Calculated properties

crystal  case  method  remark  removal energy (at the easiest site found, with any ligands taken from the surface) [eV]
initially bare 4H-SiC(11-20), after adsorbing 0.9 O per nm²  removal of one surface atom as Si(g), 1.07 nm² cell  RPBE//r2SCAN+rVV10  not checked against measurements; a rebuilt layer, which a real surface needn't reach; an upper bound; this coverage is unstable against its neighbours, or a lower structure was missed  6.61